Simulation summary

| formula | space group | theory | ΔEf [eV atom⁻¹] |
|---|---|---|---|
| KTlZnF4 | I4mm | r2SCAN | -2.54 |
| rhombohedral sodium indium vanadium fluoride NaIn2VF6 | R-3m | r2SCAN+U | -2.61 |
| monoclinic rubidium lanthanum actinium selenide Rb2LaAcSe4 | P2/m | r2SCAN+rVV10 | -2.09 |
| rhombohedral sodium yttrium bismuth sulfide Na4Y3BiS8 | R-3m | r2SCAN | -1.83 |
| Rb3PrAc2S6 | C2/m | r2SCAN+rVV10 | -2.16 |
| orthorhombic cesium lead fluoride CsPbF5 | Imma | r2SCAN | -2.44 |
| tetragonal Mg2Au2In intermetallic | P4/mbm | r2SCAN | -0.49 |
| tetragonal Sr2Pt4SnBi3 intermetallic | P-4m2 | r2SCAN+rVV10 | -0.64 |
| monoclinic Ba3Au2Zn4 intermetallic | C2/m | r2SCAN | -0.46 |
| Ca6IrSb2 | P-62m | r2SCAN+rVV10 | -0.80 |
| monoclinic ZrSe2S | P2_1/m | r2SCAN+rVV10 | -1.29 |
| orthorhombic RbSi2O4(OH) | Pna2_1 | r2SCAN | -2.58 |
| tetragonal Ta3MoMn2 intermetallic | P4/mmm | r2SCAN | -0.10 |
| triclinic C17H13N3O2S | P-1 | r2SCAN+rVV10 | -0.10 |
| tetragonal Sr2Cu4Ga3Al intermetallic | P-4m2 | r2SCAN | -0.30 |
| BaGaSi | P-6m2 | r2SCAN | -0.56 |
| trigonal NiRhBi2 intermetallic | P-3m1 | r2SCAN | -0.08 |
| Mg2Pd2Al | C2/c | r2SCAN | -0.63 |
| orthorhombic zirconium antimonide Zr5Sb | Cmmm | r2SCAN | -0.29 |
| monoclinic potassium dysprosium thulium selenide K2DyTmSe4 | P2/m | r2SCAN+rVV10 | -2.05 |
| trigonal cesium potassium thallium telluride CsKTl2Te2 | P-3m1 | r2SCAN+rVV10 | -0.80 |
| rhombohedral RbK(BH4)2 | R-3m | r2SCAN | -0.45 |
| Y3CuGe3 | C2/m | r2SCAN | -0.85 |
| tetragonal ruthenium zinc tin germanide Ru4Zn2SnGe | P4/mmm | r2SCAN | -0.10 |
| Sr6Sb2ON | Fm-3m | r2SCAN+rVV10 | -1.50 |
| orthorhombic Rb2CmNb2O7 | Cmcm | r2SCAN | -2.83 |
| orthorhombic SrLa2Au3 intermetallic | Cmmm | r2SCAN | -0.83 |
| cubic titanium silver carbide Ti3AgC | Pm-3m | r2SCAN | -0.44 |
| AgZn2GaS4 | I-42m | r2SCAN | -0.80 |
| orthorhombic Mg6RhIr intermetallic | Pmm2 | r2SCAN | -0.31 |
| orthorhombic potassium gadolinium beryllium sulfide KGdBeS3 | Cmcm | r2SCAN | -1.77 |
| rhombohedral thallium scandium sulfide TlScS2 | R-3m | r2SCAN | -1.59 |